First-principles data

When NaLi2AgI4 [I-42m] is calculated with r2SCAN meta-GGA, the lattice constant a is 6.626 Å, the cell length c is 13.21 Å, the mass density is 3.737 g/cm³, the mean NN distance is 2.831 Å, the smallest first-neighbour distance of sodium is 3.037 Å and the first-shell Na bond distance (max.) is 3.037 Å.
We ran r2SCAN meta-GGA on tetragonal Ca3AlN3 [P4/mmm, No. 123] (ε_[001] = +1%, uniaxial) and found that its lattice constant a is 3.537 Å, its cell length c is 9.110 Å, its mass density is 2.757 g/cm³, its mean NN distance is 2.100 Å, its smallest first-neighbour distance of nitrogen is 1.749 Å and its first-shell N bond distance (max.) is 2.501 Å. As measured, unstrained Ca3AlN3 (monoclinic, P21/c) has a density of 2.993 g/cm³ (single crystal, calculated from X-ray cell).
When monoclinic Na2AuCoO4 [Cm, No. 8] is calculated with HSE06 hybrid DFT, the lattice constant a is 5.641 Å, the lattice constant b is 3.673 Å, the cell length c is 11.07 Å, the mass density is 5.295 g/cm³, the mean NN distance is 1.977 Å and the smallest first-neighbour distance of sodium is 2.315 Å.
We ran HSE06 hybrid DFT on orthorhombic CdZn4Se4Te [Imm2, No. 44] (1 GPa) and found that its lattice constant a is 4.115 Å, its lattice constant b is 4.134 Å, its cell length c is 29.31 Å, its mass density is 5.446 g/cm³, its mean NN distance is 2.502 Å and its smallest first-neighbour distance of selenium is 2.470 Å.
When monoclinic InGeBi [Cm, No. 8] is calculated with DFT (PBEsol), the lattice constant a is 4.920 Å, the lattice constant b is 4.912 Å, the cell length c is 6.675 Å, the mass density is 8.777 g/cm³, the mean NN distance is 3.075 Å and the mean Ge–neighbor distance (12 nearest neighbors) is 3.216 Å.
We ran HSE06 hybrid DFT on BaAgP [P-6m2] and found that its lattice constant a is 4.467 Å, its cell length c is 4.551 Å, its mass density is 5.830 g/cm³, its mean NN distance is 2.866 Å, its smallest first-neighbour distance of phosphorus is 2.579 Å and its first-shell P bond distance (max.) is 2.579 Å.
When trigonal CsKPtC2 [P3m1, No. 156] is calculated with HSE06 hybrid DFT, the lattice constant a is 5.487 Å, the cell length c is 5.220 Å, the mass density is 4.772 g/cm³, the mean NN distance is 2.186 Å and the mean K–neighbor distance (9 nearest neighbors) is 3.458 Å.
We ran r2SCAN meta-GGA on beta-SiC and found that its lattice constant a is 4.355 Å, its mass density is 3.224 g/cm³, its mean NN distance is 1.886 Å, its smallest first-neighbour distance of carbon is 1.886 Å and its first-shell C bond distance (max.) is 1.886 Å. When it is measured, a = 4.36 Å (3C, 300 K) and the density is 3.18 g/cm³ (β, whiskers).
We ran r2SCAN meta-GGA on tetragonal SnSi6C [P-42m, No. 111] ((001) plane strained biaxially by -1.2%) and found that its lattice constant a is 5.277 Å, its cell length c is 5.287 Å, its mass density is 3.375 g/cm³, its mean NN distance is 2.156 Å, its smallest first-neighbour distance of tin is 2.478 Å and its first-shell Sn bond distance (max.) is 2.478 Å.
When cubic Cs2LiAlCl6 [Fm-3m, No. 225] (0.5 GPa) is calculated with r2SCAN meta-GGA, the lattice constant a is 10.03 Å, the mass density is 3.370 g/cm³, the mean NN distance is 2.622 Å, the smallest first-neighbour distance of lithium is 2.666 Å, the first-shell Li bond distance (max.) is 2.666 Å and the relative volume variation is -1.870 %.
When trigonal SrZnCdF6 [P312, No. 149] is calculated with r2SCAN meta-GGA, the lattice constant a is 5.562 Å, the cell length c is 5.157 Å, the mass density is 4.560 g/cm³, the mean NN distance is 2.104 Å, the smallest first-neighbour distance of fluorine is 2.038 Å and the first-shell F bond distance (max.) is 2.442 Å.
When rhombohedral ZrTi3Te8 [R-3m, No. 166] (ε_[1-100] = -1.5%, uniaxial) is calculated with r²SCAN+D3(BJ), the lattice constant a is 7.550 Å, the cell length c is 20.77 Å, the mass density is 6.043 g/cm³, the mean NN distance is 2.778 Å, the smallest first-neighbour distance of tellurium is 2.763 Å and the first-shell Te bond distance (max.) is 2.864 Å.
We ran r²SCAN+D3(BJ) on trigonal Se [P3121, No. 152] (6 GPa) and found that its lattice constant a is 3.861 Å, its cell length c is 5.110 Å, its mass density is 5.965 g/cm³ and its relative volume variation is -18.61 %. Experimentally, Se (hexagonal, P3121) at ambient pressure has a = 4.366, c = 4.959 Å (298 K). Experimentally, Se (hexagonal-rhombohedral (grey, metallic), P3121) at ambient pressure has a density of 4.82 g/cm³.
When In2GaAlSb4 [P-4m2] is calculated with r2SCAN meta-GGA, the lattice constant a is 4.499 Å, the cell length c is 12.69 Å, the mass density is 5.261 g/cm³ and the mean NN distance is 2.722 Å.
We ran r2SCAN meta-GGA on hexagonal TiAs [P-6m2, No. 187] ((0001) plane strained biaxially by -2%) and found that its lattice constant a is 3.415 Å, its cell length c is 3.386 Å, its mass density is 5.962 g/cm³, its mean NN distance is 2.599 Å, its smallest first-neighbour distance of arsenic is 2.599 Å and its first-shell As bond distance (max.) is 2.599 Å.
We ran r2SCAN meta-GGA on trigonal HfTiSnO6 [P312, No. 149] (3 GPa) and found that its lattice constant a is 5.149 Å, its cell length c is 4.425 Å, its mass density is 7.209 g/cm³, its mean NN distance is 1.986 Å, its smallest first-neighbour distance of tin is 2.083 Å and its first-shell Sn bond distance (max.) is 2.083 Å.